Computed values

Calculations on wurtzite aluminium nitride with r2SCAN meta-GGA yield an electron effective mass of 0.29 electron masses.